{"compound": "Tl2Ac2Ti3O10", "space_group": "I4/mmm", "method": "r2SCAN+rVV10", "average atomic basin volume of thallium from Bader analysis [Å3]": 26.4, "average atomic basin volume of actinium from Bader analysis [Å3]": 19.3, "average atomic basin volume of titanium from Bader analysis [Å3]": 6.9, "average atomic basin volume of oxygen from Bader analysis [Å3]": 12.5}
{"compound": "monoclinic KSm(SO4)2·H2O", "space_group": "P2_1/c", "method": "r²SCAN", "average atomic basin volume of potassium from Bader analysis [Å3]": 20.1, "average atomic basin volume of samarium from Bader analysis [Å3]": 14.7, "average atomic basin volume of hydrogen from Bader analysis [Å3]": 2.2, "average atomic basin volume of sulfur from Bader analysis [Å3]": 3.4, "average atomic basin volume of oxygen from Bader analysis [Å3]": 15.6}
{"compound": "Ba3LuIr2O9", "space_group": "P63/mmc", "method": "r²SCAN", "average atomic basin volume of barium from Bader analysis [Å3]": 22.3, "average atomic basin volume of lutetium from Bader analysis [Å3]": 11.1, "average atomic basin volume of iridium from Bader analysis [Å3]": 11.2, "average atomic basin volume of oxygen from Bader analysis [Å3]": 12.6}
{"compound": "C10H10Br4Cl2N2O2U", "space_group": "P-1", "method": "r2SCAN+rVV10", "average atomic basin volume of nitrogen from Bader analysis [Å3]": 12.4, "average atomic basin volume of hydrogen from Bader analysis [Å3]": 5.3, "average atomic basin volume of uranium from Bader analysis [Å3]": 16.8, "average atomic basin volume of carbon from Bader analysis [Å3]": 10.3, "average atomic basin volume of oxygen from Bader analysis [Å3]": 17.4, "average atomic basin volume of bromine from Bader analysis [Å3]": 39.9}
{"compound": "monoclinic Ba2Ni2Al", "space_group": "C2/c", "method": "r²SCAN", "average atomic basin volume of barium from Bader analysis [Å3]": 29.4, "average atomic basin volume of nickel from Bader analysis [Å3]": 26.8, "average atomic basin volume of aluminum from Bader analysis [Å3]": 18.4}
{"compound": "orthorhombic Ti6Nb5Pd", "space_group": "Immm", "method": "r²SCAN", "average atomic basin volume of titanium from Bader analysis [Å3]": 12.0, "average atomic basin volume of niobium from Bader analysis [Å3]": 21.7, "average atomic basin volume of palladium from Bader analysis [Å3]": 23.5}
{"compound": "orthorhombic Ta5Ru6Pd", "space_group": "Immm", "method": "r²SCAN", "average atomic basin volume of tantalum from Bader analysis [Å3]": 13.0, "average atomic basin volume of ruthenium from Bader analysis [Å3]": 17.5, "average atomic basin volume of palladium from Bader analysis [Å3]": 16.3}
{"compound": "SrTeO3", "space_group": "Pnma", "method": "r²SCAN", "average atomic basin volume of strontium from Bader analysis [Å3]": 17.3, "average atomic basin volume of tellurium from Bader analysis [Å3]": 19.1, "average atomic basin volume of oxygen from Bader analysis [Å3]": 16.7}
{"compound": "tetragonal IrZn8", "space_group": "I4/mmm", "method": "r²SCAN", "average atomic basin volume of iridium from Bader analysis [Å3]": 19.9, "average atomic basin volume of zinc from Bader analysis [Å3]": 13.1}
{"compound": "monoclinic CsK(SH)2", "space_group": "Pm", "method": "r2SCAN+rVV10", "average atomic basin volume of cesium from Bader analysis [Å3]": 37.7, "average atomic basin volume of potassium from Bader analysis [Å3]": 24.7, "average atomic basin volume of hydrogen from Bader analysis [Å3]": 7.9, "average atomic basin volume of sulfur from Bader analysis [Å3]": 39.9}
{"compound": "hexagonal Sc6MnIn2", "space_group": "P-62m", "method": "r²SCAN", "average atomic basin volume of scandium from Bader analysis [Å3]": 14.8, "average atomic basin volume of manganese from Bader analysis [Å3]": 37.6, "average atomic basin volume of indium from Bader analysis [Å3]": 40.0}
{"compound": "cubic Fr2RbScBr6", "space_group": "Fm-3m", "method": "r2SCAN+rVV10", "average atomic basin volume of francium from Bader analysis [Å3]": 48.5, "average atomic basin volume of rubidium from Bader analysis [Å3]": 25.5, "average atomic basin volume of scandium from Bader analysis [Å3]": 10.2, "average atomic basin volume of bromine from Bader analysis [Å3]": 42.7}